Relaxed structures from a DFT study of Cd on Al's site at the Al core of the 90° Shockley partial in AlSb (F-43m)

They can include metastable forms and reference structures, such as a clean host or a free molecule. Learned potentials proposed many of the starting structures, and made any amorphous part.

The defect in the dipole's cell (Al287CdSb288, charge +2, net moment 1 μB), relaxed in r2SCAN:
576
Lattice="21.3824 -21.4636 0.0156 23.9224 21.4636 -0.0279 0 0 17.4789" pbc="T T T"
Sb 22.259 -18.333 0.014
Al 24.747 -17.411 0.019
Sb 17.073 -14.754 0.013
Sb 24.632 -14.74 0.012
Al 19.599 -13.853 0.015
Al 27.109 -13.784 0.005
Sb 11.962 -11.185 0.024
Sb 19.566 -11.173 0.009
Al 22.09 -10.276 0.007
Sb 22.131 -7.598 0.003
Sb 29.624 -7.589 -0.001
Al 24.651 -6.689 0.001
Al 32.14 -6.739 0.021
Al 9.454 -6.599 0.019
Sb 32.201 -4.064 0.019
Sb 24.783 -4.011 -0.004
Sb 9.473 -3.868 0.026
Al 4.213 -3.116 0.019
Al 1.277 0.466 0.017
Sb 23.006 3.129 -0.011
Sb 38.589 3.084 0.013
Sb 8.234 3.34 0.01
Al 18.012 3.995 -0.011
Al 25.55 4.05 -0.008
Al 41.114 4.033 -0.007
Sb 33.323 6.65 0.035
Sb 18.148 6.669 -0.001
Sb 25.685 6.726 -0.002
Al 20.661 7.58 -0.004
Al 28.226 7.618 0.005
Al 35.87 7.568 0.003
Sb 13.219 10.272 -0.007
Sb 20.715 10.256 0.003
Sb 28.287 10.307 0.001
Al 15.726 11.129 0.029
Al 23.222 11.176 -0.005
Al 30.826 11.21 0.016
Sb 23.201 13.857 -0.008
Sb 30.84 13.916 0
Al 18.196 14.673 -0.01
Al 25.715 14.761 -0.009
Sb 25.617 17.442 -0.018
Al 20.562 18.312 -0.018
Sb 3.863 -0.439 0.08
Al 8.353 0.732 0.127
Al 33.298 3.946 0.088
Sb 15.702 13.786 0.075
Al 34.724 -3.274 0.214
Sb 35.256 -0.665 0.736
Sb 37.902 -0.666 1.931
Al 11.944 0.685 2.042
Sb 13.396 -4.011 2.129
Sb 16.32 -0.451 2.126
Sb 31.341 -0.493 2.124
Al 18.888 0.44 2.149
Al 26.457 0.475 2.099
Al 42.816 0.474 2.145
Sb 18.495 -18.327 2.193
Al 21.003 -17.417 2.199
Sb 20.874 -14.746 2.195
Sb 28.343 -14.64 2.199
Al 15.756 -13.903 2.198
Al 23.381 -13.844 2.197
Sb 15.756 -11.202 2.193
Sb 23.345 -11.171 2.189
Sb 30.822 -11.118 2.184
Al 10.696 -10.251 2.211
Al 18.294 -10.291 2.196
Al 25.848 -10.257 2.192
Al 33.352 -10.335 2.188
Sb 33.345 -7.692 2.188
Sb 18.341 -7.602 2.196
Sb 25.883 -7.587 2.184
Sb 10.721 -7.534 2.207
Al 13.292 -6.695 2.162
Al 20.882 -6.706 2.188
Al 28.394 -6.702 2.181
Sb 5.551 -3.974 2.205
Sb 21.015 -4.025 2.188
Sb 28.495 -4.028 2.176
Al 38.271 -3.307 2.189
Al 31.008 -3.168 2.199
Al 15.984 -3.12 2.168
Al 23.556 -3.108 2.175
Al 8.095 -3.049 2.221
Sb 23.892 -0.441 2.152
Sb 4.593 3.14 2.199
Sb 19.238 3.102 2.169
Sb 26.82 3.137 2.163
Sb 11.814 3.301 2.179
Al 37.182 3.889 2.195
Al 21.766 4.022 2.169
Al 29.404 4.004 2.175
Al 14.362 4.088 2.17
Al 7.006 4.183 2.222
Sb 37.133 6.607 2.18
Sb 14.421 6.743 2.179
Sb 21.906 6.696 2.178
Sb 29.497 6.693 2.181
Al 16.94 7.582 2.186
Al 24.426 7.615 2.179
Al 32.055 7.56 2.228
Al 9.452 7.708 2.162
Sb 16.967 10.243 2.205
Sb 24.486 10.295 2.181
Sb 32.092 10.27 2.2
Al 19.466 11.147 2.186
Al 27.011 11.2 2.182
Sb 19.438 13.818 2.187
Sb 27.005 13.887 2.177
Al 21.931 14.736 2.177
Al 29.535 14.796 2.182
Sb 21.821 17.411 2.165
Al 24.311 18.328 2.162
Sb 23.966 21.002 2.156
Al 35.842 -6.85 2.301
Al 5.135 0.5 2.256
Sb 34.532 3.038 2.323
Sb 35.805 -4.201 2.428
Sb 7.818 -0.35 2.455
Al 33.79 0.459 2.656
Sb 12.739 -0.49 4.238
Al 38.919 0.453 4.232
Al 12.14 -3.116 4.317
Sb 41.51 -0.464 4.269
Sb 27.578 -0.442 4.322
Al 1.271 0.469 4.344
Al 22.646 0.461 4.347
Al 30.088 0.468 4.252
Sb 15.532 3.122 4.343
Sb 23.008 3.124 4.349
Al 25.554 4.035 4.346
Al 41.11 4.021 4.342
Sb 10.696 6.867 4.34
Sb 25.591 17.426 4.346
Al 20.563 18.332 4.342
Sb 22.25 -18.334 4.386
Al 24.736 -17.414 4.406
Sb 17.071 -14.767 4.376
Sb 24.62 -14.747 4.386
Al 19.597 -13.864 4.378
Al 27.102 -13.815 4.403
Sb 11.962 -11.199 4.389
Sb 19.57 -11.186 4.373
Sb 27.068 -11.159 4.382
Al 14.499 -10.276 4.38
Al 22.092 -10.283 4.373
Al 29.571 -10.287 4.375
Sb 14.534 -7.574 4.375
Sb 22.136 -7.607 4.366
Sb 29.575 -7.64 4.371
Al 32.1 -6.879 4.374
Al 17.086 -6.679 4.38
Al 24.652 -6.691 4.366
Al 9.454 -6.582 4.397
Sb 32.097 -4.246 4.36
Sb 39.499 -4.104 4.401
Sb 17.193 -3.986 4.394
Sb 24.778 -4.017 4.357
Sb 9.471 -3.844 4.41
Al 4.177 -3.132 4.377
Al 19.77 -3.115 4.371
Al 27.298 -3.113 4.355
Sb 3.811 -0.457 4.365
Sb 20.062 -0.444 4.379
Al 15.258 0.455 4.388
Sb 30.654 3.099 4.387
Sb 38.566 3.109 4.36
Sb 8.201 3.31 4.403
Al 18.047 4.014 4.361
Al 10.663 4.238 4.407
Sb 33.317 6.637 4.44
Sb 18.157 6.683 4.372
Sb 25.687 6.716 4.357
Al 20.668 7.584 4.364
Al 28.228 7.611 4.361
Al 35.869 7.552 4.373
Al 13.217 7.652 4.367
Sb 13.215 10.299 4.37
Sb 20.713 10.255 4.366
Sb 28.287 10.302 4.363
Al 15.735 11.112 4.398
Al 23.219 11.172 4.365
Al 30.825 11.21 4.376
Sb 15.723 13.759 4.443
Sb 23.192 13.849 4.36
Sb 30.84 13.917 4.366
Al 18.197 14.691 4.381
Al 25.702 14.749 4.357
Al 33.284 3.931 4.508
Al 34.519 -3.298 4.605
Al 8.832 0.749 4.781
Sb 34.011 -0.678 5.142
Al 11.141 0.703 5.958
Sb 31.351 -0.66 6.304
Sb 18.361 -7.6 6.548
Al 20.896 -6.703 6.549
Sb 28.446 -4.072 6.55
Sb 21.031 -4.026 6.541
Al 30.963 -3.29 6.533
Al 23.568 -3.107 6.542
Sb 37.915 -0.512 6.47
Sb 23.887 -0.441 6.527
Al 26.423 0.49 6.52
Al 42.79 0.457 6.46
Sb 19.257 3.106 6.546
Sb 26.795 3.149 6.542
Sb 11.902 3.216 6.497
Al 21.781 4.017 6.538
Al 29.364 4.032 6.545
Al 14.399 4.073 6.542
Sb 14.433 6.731 6.538
Sb 21.91 6.694 6.547
Al 24.429 7.601 6.544
Al 9.456 7.682 6.542
Sb 24.477 10.279 6.548
Al 27 11.171 6.548
Sb 26.972 13.852 6.543
Al 21.935 14.746 6.544
Al 29.494 14.745 6.546
Sb 21.821 17.424 6.53
Al 24.313 18.336 6.531
Sb 23.975 21.013 6.5
Sb 18.463 -18.342 6.56
Al 20.978 -17.434 6.57
Sb 20.858 -14.761 6.567
Sb 28.347 -14.684 6.592
Al 15.802 -13.867 6.566
Al 23.366 -13.856 6.572
Sb 15.783 -11.183 6.555
Sb 23.332 -11.183 6.563
Sb 30.823 -11.134 6.56
Al 10.696 -10.262 6.574
Al 18.314 -10.282 6.557
Al 25.832 -10.266 6.564
Al 33.345 -10.318 6.574
Sb 33.342 -7.669 6.581
Sb 25.863 -7.601 6.556
Sb 10.713 -7.548 6.576
Al 35.85 -6.845 6.637
Al 28.373 -6.732 6.556
Al 13.267 -6.646 6.564
Sb 5.471 -4.039 6.561
Sb 13.326 -3.935 6.575
Al 38.237 -3.193 6.564
Al 7.978 -3.079 6.574
Al 15.935 -3.059 6.591
Al 18.822 0.449 6.593
Al 4.881 0.464 6.61
Sb 4.579 3.136 6.577
Al 37.278 4.009 6.581
Al 7.027 4.124 6.614
Sb 29.481 6.712 6.555
Sb 37.192 6.692 6.557
Al 16.944 7.59 6.562
Al 32.035 7.586 6.596
Sb 16.971 10.249 6.583
Sb 32.082 10.284 6.568
Al 19.475 11.139 6.553
Sb 19.452 13.803 6.552
Sb 35.819 -4.193 6.715
Sb 7.36 -0.455 6.65
Sb 16.214 -0.381 6.725
Sb 34.737 3.085 6.699
Al 35.482 0.502 7.02
Sb 11.092 -0.463 8.375
Al 11.8 -3.063 8.647
Sb 27.747 -0.437 8.642
Al 39.169 0.443 8.604
Al 30.345 0.465 8.604
Sb 19.569 -11.181 8.745
Sb 27.086 -11.129 8.749
Al 14.504 -10.295 8.739
Al 22.09 -10.277 8.746
Al 29.592 -10.24 8.738
Sb 14.556 -7.605 8.714
Sb 22.135 -7.599 8.738
Sb 29.622 -7.58 8.742
Al 17.104 -6.708 8.733
Al 24.652 -6.682 8.739
Sb 39.494 -4.128 8.723
Sb 17.233 -4.028 8.723
Sb 24.787 -4.005 8.73
Al 19.796 -3.13 8.727
Al 27.311 -3.096 8.729
Sb 20.144 -0.467 8.714
Sb 41.681 -0.47 8.689
Al 22.674 0.465 8.708
Sb 8.299 3.133 8.733
Sb 23.009 3.128 8.73
Sb 30.684 3.12 8.705
Sb 15.635 3.268 8.738
Al 25.549 4.042 8.731
Al 41.113 4.025 8.734
Al 10.732 4.143 8.688
Al 18.127 4.089 8.736
Sb 18.2 6.741 8.745
Sb 25.677 6.716 8.736
Sb 10.703 6.791 8.701
Al 13.215 7.624 8.723
Al 20.702 7.62 8.736
Al 28.216 7.597 8.744
Al 35.868 7.563 8.742
Sb 13.217 10.271 8.728
Sb 20.729 10.285 8.743
Sb 28.262 10.278 8.74
Al 23.233 11.186 8.734
Sb 30.773 13.849 8.739
Sb 23.195 13.861 8.732
Al 18.198 14.675 8.73
Al 25.705 14.754 8.73
Sb 25.588 17.43 8.722
Al 20.567 18.312 8.722
Sb 22.237 -18.339 8.759
Al 24.724 -17.419 8.767
Sb 17.074 -14.763 8.755
Sb 24.624 -14.745 8.757
Al 19.598 -13.859 8.754
Al 27.104 -13.79 8.759
Sb 11.96 -11.191 8.763
Al 9.373 -6.696 8.76
Al 32.141 -6.74 8.759
Sb 32.203 -4.064 8.758
Sb 9.284 -4.013 8.76
Al 4.175 -3.129 8.757
Sb 3.771 -0.462 8.828
Al 8.619 0.443 8.802
Al 1.224 0.455 8.765
Sb 38.587 3.08 8.754
Al 33.295 3.944 8.826
Sb 33.32 6.647 8.774
Al 15.725 11.129 8.768
Al 30.797 11.162 8.756
Sb 15.703 13.787 8.813
Al 34.727 -3.274 8.953
Al 15.076 0.68 8.995
Sb 35.26 -0.664 9.476
Al 12.722 0.688 10.103
Sb 37.907 -0.667 10.672
Sb 13.339 -3.936 10.759
Al 26.47 0.477 10.834
Sb 11.939 3.186 10.828
Sb 18.488 -18.331 10.94
Al 20.994 -17.42 10.944
Sb 20.87 -14.749 10.938
Sb 28.359 -14.704 10.917
Al 15.755 -13.91 10.938
Al 23.376 -13.844 10.937
Sb 15.758 -11.211 10.928
Sb 23.343 -11.171 10.929
Sb 30.822 -11.137 10.911
Al 18.296 -10.3 10.929
Al 33.349 -10.339 10.923
Al 25.844 -10.249 10.929
Sb 33.344 -7.695 10.926
Sb 18.35 -7.614 10.922
Sb 25.881 -7.58 10.923
Sb 10.717 -7.541 10.936
Al 20.887 -6.71 10.923
Al 28.393 -6.696 10.923
Al 13.274 -6.64 10.855
Sb 5.495 -4.011 10.947
Sb 21.028 -4.03 10.916
Sb 28.494 -4.022 10.916
Al 38.273 -3.308 10.93
Al 31.009 -3.167 10.937
Al 15.972 -3.084 10.881
Al 23.564 -3.105 10.911
Sb 16.506 -0.451 10.938
Sb 31.336 -0.492 10.861
Sb 23.913 -0.439 10.881
Al 19.012 0.447 10.93
Al 42.815 0.471 10.904
Sb 4.601 3.127 10.927
Sb 19.278 3.117 10.924
Sb 26.822 3.139 10.906
Al 37.18 3.887 10.936
Al 21.791 4.03 10.922
Al 29.404 4.004 10.917
Al 7.054 4.099 10.874
Al 14.382 4.17 10.889
Sb 37.131 6.605 10.921
Sb 21.918 6.703 10.922
Sb 29.496 6.691 10.923
Sb 14.45 6.807 10.925
Al 16.966 7.618 10.93
Al 24.433 7.615 10.923
Al 9.457 7.684 10.867
Sb 16.98 10.271 10.947
Sb 24.482 10.292 10.923
Sb 32.09 10.264 10.94
Al 19.478 11.165 10.929
Al 27.004 11.187 10.924
Sb 19.443 13.832 10.93
Sb 26.983 13.869 10.92
Al 21.936 14.742 10.921
Al 29.507 14.768 10.925
Sb 21.821 17.416 10.912
Al 24.311 18.328 10.912
Sb 23.963 21.001 10.931
Al 10.696 -10.255 10.951
Al 35.841 -6.852 11.04
Al 8.02 -3.084 10.979
Al 5.061 0.472 10.986
Al 32.055 7.557 10.97
Sb 7.643 -0.411 11.112
Sb 34.529 3.038 11.063
Sb 35.805 -4.202 11.167
Al 33.787 0.459 11.393
Sb 12.683 -0.459 12.57
Al 12.169 -3.053 12.991
Sb 41.506 -0.464 13.022
Al 30.089 0.469 12.993
Al 38.916 0.454 12.976
Al 10.748 4.194 13.014
Sb 10.711 6.835 13.033
Sb 22.257 -18.334 13.127
Al 24.745 -17.416 13.12
Sb 17.069 -14.766 13.119
Sb 24.626 -14.748 13.121
Al 19.595 -13.863 13.119
Al 27.111 -13.824 13.1
Sb 11.962 -11.196 13.13
Sb 19.569 -11.185 13.113
Sb 27.072 -11.165 13.107
Al 14.496 -10.264 13.101
Al 22.09 -10.282 13.113
Al 29.576 -10.296 13.102
Sb 14.53 -7.56 13.066
Sb 22.135 -7.606 13.106
Sb 29.576 -7.647 13.107
Al 32.1 -6.881 13.112
Al 17.092 -6.697 13.099
Al 24.65 -6.688 13.106
Al 9.461 -6.578 13.125
Sb 32.095 -4.247 13.099
Sb 39.499 -4.102 13.145
Sb 17.209 -4.015 13.08
Sb 24.778 -4.014 13.098
Sb 9.501 -3.843 13.118
Al 4.185 -3.133 13.133
Al 19.786 -3.124 13.095
Al 27.299 -3.11 13.098
Sb 20.175 -0.463 13.131
Sb 27.579 -0.439 13.066
Al 15.186 0.435 13.065
Al 1.285 0.468 13.12
Al 22.721 0.461 13.1
Sb 15.513 3.117 13.06
Sb 23.023 3.13 13.105
Sb 30.655 3.1 13.13
Sb 38.563 3.11 13.102
Sb 8.268 3.292 13.088
Al 18.026 4.007 13.095
Al 25.564 4.041 13.096
Al 41.107 4.022 13.087
Sb 18.159 6.682 13.112
Sb 25.693 6.721 13.103
Al 20.669 7.585 13.104
Al 28.232 7.615 13.105
Al 35.869 7.555 13.115
Al 13.216 7.67 13.101
Sb 13.212 10.313 13.112
Sb 20.716 10.257 13.108
Sb 28.29 10.306 13.105
Al 15.736 11.118 13.14
Al 23.221 11.173 13.109
Al 30.828 11.213 13.116
Sb 23.195 13.851 13.106
Sb 30.846 13.921 13.103
Al 18.198 14.694 13.125
Al 25.705 14.75 13.105
Sb 25.596 17.427 13.099
Al 20.563 18.333 13.088
Sb 3.832 -0.457 13.154
Al 33.283 3.933 13.249
Sb 33.317 6.639 13.183
Sb 15.723 13.764 13.185
Al 34.518 -3.299 13.344
Al 8.813 0.7 13.264
Sb 34.008 -0.678 13.879
Cd 11.259 0.68 14.669
Sb 31.349 -0.662 15.045
Sb 13.372 -3.955 15.24
Sb 37.907 -0.512 15.211
Al 42.791 0.461 15.21
Sb 11.854 3.331 15.23
Al 14.36 4.092 15.238
Al 9.479 7.667 15.241
Sb 18.47 -18.337 15.302
Al 20.987 -17.429 15.308
Sb 20.861 -14.756 15.308
Sb 28.357 -14.656 15.3
Al 15.799 -13.855 15.303
Al 23.371 -13.854 15.305
Sb 15.776 -11.169 15.287
Sb 23.333 -11.181 15.301
Sb 30.831 -11.145 15.287
Al 18.312 -10.28 15.296
Al 25.836 -10.271 15.292
Al 33.346 -10.313 15.316
Al 10.7 -10.248 15.316
Sb 33.34 -7.666 15.324
Sb 18.356 -7.6 15.284
Sb 25.863 -7.605 15.293
Sb 10.728 -7.53 15.308
Al 13.288 -6.653 15.268
Al 20.893 -6.706 15.29
Al 28.374 -6.738 15.293
Sb 28.445 -4.077 15.29
Sb 5.536 -4.003 15.31
Sb 21.029 -4.03 15.28
Al 30.961 -3.293 15.273
Al 38.232 -3.192 15.305
Al 8.081 -3.098 15.318
Al 15.974 -3.121 15.279
Al 23.568 -3.11 15.286
Sb 16.312 -0.454 15.302
Sb 23.912 -0.445 15.295
Al 18.891 0.444 15.29
Al 5.005 0.489 15.346
Al 26.44 0.491 15.276
Sb 4.603 3.145 15.296
Sb 19.235 3.105 15.284
Sb 26.804 3.152 15.29
Al 21.768 4.02 15.284
Al 29.37 4.037 15.29
Al 37.277 4.012 15.321
Al 7.034 4.163 15.258
Sb 14.437 6.747 15.273
Sb 21.907 6.696 15.29
Sb 29.487 6.719 15.298
Sb 37.191 6.695 15.297
Al 16.945 7.596 15.297
Al 24.43 7.608 15.288
Al 32.039 7.595 15.339
Sb 16.974 10.253 15.324
Sb 24.486 10.287 15.291
Sb 32.088 10.295 15.309
Al 19.477 11.14 15.294
Al 27.011 11.188 15.291
Sb 19.455 13.804 15.294
Sb 26.999 13.872 15.287
Al 21.937 14.747 15.287
Al 29.528 14.773 15.289
Sb 21.826 17.426 15.275
Al 24.317 18.339 15.279
Sb 23.978 21.015 15.261
Al 35.849 -6.843 15.378
Sb 7.594 -0.426 15.377
Sb 34.737 3.086 15.439
Sb 35.816 -4.192 15.456
Al 35.475 0.502 15.759
Sb 12.319 -0.389 17.176
Al 39.16 0.445 17.341
Al 30.35 0.464 17.348
Al 12.108 -3.06 17.449
Sb 41.667 -0.472 17.425
Sb 27.753 -0.441 17.394
Al 15.009 0.471 17.437
Sb 15.474 3.123 17.446
Sb 30.689 3.119 17.446
Al 10.724 4.219 17.415
Sb 27.088 -11.126 17.48
Al 14.505 -10.286 17.478
Al 29.599 -10.251 17.47
Sb 14.552 -7.594 17.452
Al 17.104 -6.712 17.475
Sb 39.49 -4.13 17.462
Sb 17.232 -4.032 17.463
Al 19.795 -3.136 17.467
Al 27.309 -3.101 17.47
Sb 20.124 -0.469 17.462
Al 22.662 0.464 17.457
Sb 10.69 6.849 17.46
Al 13.219 7.627 17.46
